Simulation summary

With optB88-vdW, we obtain for Sc4S3O4 (Amm2, #38) (remark: doubtful: it includes the strain energy of another functional's geometry) a heat of formation of -3.02 eV/atom.
With GGA-PBEsol, we obtain for Pb2Si3C3 (Pm, #6) a heat of formation of 0.34 eV/atom.
With HSE06, we obtain for the rubidium lithium antimonide RbLi2Sb (R-3m, #166) (remark: doubtful: it includes the strain energy of another functional's geometry) a heat of formation of -0.64 eV/atom.
With TM, we obtain for hexagonal AlPdY a heat of formation of -0.81 eV/atom.